Calculated properties

Formula & System & Method & Remark & ε$_{vert}$(+1 → 0) − E$_{VBM}$ of 4H-SiC [eV] & Ionic relaxation energy in charge state 0 after a vertical transition from charge state +1 [eV] & Mass-weighted structural difference between the equilibrium geometries in charge states +1 and 0 [amu^½ Å] \\
\hline
interstitial C near the interfaces of SiO$_{2}$ on 4H-SiC(0001) and (000-1) & 2.1 Å into the amorphous SiO2 from interface 1, the Si face, (0001), of 4H-SiC against SiO2, bonded to 1 O at charge +2, bonded to 1 H + 1 O + 1 Si at charge -1 & HSE & one site in one model; a metastable level; the defect moves or rebonds away from this site; this method missed its lab check; includes rebonding & 3.42 & 3.11 & 8.0 \\